DFT-HSE06 gives rhombohedral Sb2SiTe4 (R-3m, No. 166) a theoretical direct gap Eg^dir of 0.28 eV.

DFT-r2SCAN predicts that orthorhombic CdGeN2 (Pna2_1, No. 33) has a density ρ of 6.74 g/cm3, a formation energy with respect to competing phases of -7 meV per atom and an atomisation energy per atom of 3.74 eV atom⁻¹.

DFT-HSE06 predicts that orthorhombic Li4AsN3 (Ibca, No. 73) has a theoretical band gap of 4.49 eV.

r2SCAN+rVV10 gives BiIn3Te6 (P21/m) an atomic volume of 36.8 Å^3/atom.

derived from diffusion Monte Carlo on cohesion (with LDA's fixed nodes) and from the RPA on formation and cohesion (on r2SCAN's orbitals) gives Be5Te3Se2 (I-4m2) an amount by which the random phase approximation underestimates the cohesive energy of 0.15 eV atom⁻¹.

DFT-r2SCAN predicts that monoclinic Ti3CrC (P2_1/m, No. 11) has an atomic volume of 14.0 Å^3/atom.

DFT-r2SCAN gives monoclinic BaZnSbTe4 (Pm, No. 6) a net magnetization of 0.00 μ_B/atom.

DFT-r2SCAN gives hexagonal HfBeSi (P6_3/mmc, No. 194) a bulk elastic modulus of 153 GPa.

r2SCAN+U gives tetragonal VTcO4 (I4_1md, No. 109) (spin polarisation off) a density ρ of 5.86 g/cm3 and a density of states at the Fermi level of 0.328 per eV per atom.

r2SCAN+DMFT at 600 K with a fixed double counting predicts that tetragonal Ti2FeRh2Sn2 (P-4m2, No. 115) (double counting: fixed, bands: r2scan, kelvin: 600) has a magnetic-ion contribution to the states at the poorer edge of the DMFT gap (0 if there is no gap or a wide band sets it) of 0.00 %.

r2SCAN+rVV10 predicts that orthorhombic CuInAlTe4 (Pmma, No. 51) has a theoretical band gap of 0.00 eV.

DFT-r2SCAN gives monoclinic Mn3O2S (C2/m, No. 12) an atomic volume of 14.9 Å^3/atom.

r2SCAN+U gives CuTi2MoO6 (R3) a ΔHf of -2.49 eV atom⁻¹.

DFT-r2SCAN gives monoclinic Gd2RuO5 (C2, No. 5) a density ρ of 7.93 g/cm3, a formation energy with respect to competing phases of 127 meV per atom and an atomisation energy per atom of 6.27 eV atom⁻¹.

r2SCAN+U gives monoclinic Cu3ZnBeO5 (Cm, No. 8) a bulk elastic modulus of 148 GPa.

DFT-r2SCAN predicts that hexagonal BaHf5Sn3 (P-6m2, No. 187) (remark: the magnetic order is undecided) has a highest magnetic moment on any atom of 0.33 Bohr magnetons, a saturation magnetic polarisation Js of 0.10 T and an absolute value of the spin polarization at EF of 37 %.